DFT results

Compound  Symmetry  System  Theory  Remark  Result
bare Cu(111)  -  In atom (in C2H6In; bonded to 2 C, and to 3 Cu of the surface) of the adsorbed product of the step InMe3 → InMe2* + Me*, coverage 1.14 per nm²  r2SCAN+rVV10  the product may have lower forms  shortest In–C bond length 2.18 angstrom; largest bond length d(In–C) 2.19 angstrom; shortest In–Cu bond length to the surface 2.65 angstrom; longest In–Cu(surf) bond length 2.84 angstrom; vertical offset Δz from the highest non-H atom of the pre-adsorption surface 2.3 angstrom
β-Si3N4(0001) with 6.0 NH2 and 6.0 NH per nm²  -  loss peak (mostly the antisymmetric N-H stretch of hydrogen-bonded NH2 bonded to Hf and Si) in the infrared difference spectrum (after less before, reacting groups only, field normal to the surface, 20 cm-1 line width) of the step N-H* + N-HfCl3* → (N)2HfCl2* + HCl (earlier: HfCl4 binds at N-H and loses Cl as HCl), 1.5 nm² cell  r2SCAN+rVV10  such values missed their lab check in r2SCAN+rVV10; the product may have lower forms  harmonic wavenumber 3468 cm-1
4H-SiC  P63mc  interstitial Rh, 4H polytype, charge +2, spin 1/2, about Cs symmetry, nucleus: C with 4 Si at 1.88 to 1.99 Å and 1 Rh at 2.32 Å, 2.32 Å from the atom with the most spin  HSE  -  smallest-magnitude principal value of the ¹³C hyperfine tensor 50.0 MHz; ¹³C hyperfine principal value A2 (intermediate in magnitude) 51.1 MHz; A(¹³C) principal value (largest in magnitude) 83.6 MHz; core polarisation term of the ¹³C isotropic HFCC -11.0 MHz
single interstitial Ag atom in a-Al₂O₃  -  charge state +1, averaged over the lowest-energy site in each cell  r²SCAN  this method missed its lab check; a learned potential made the glass  NN distance around Ag 2.29 angstrom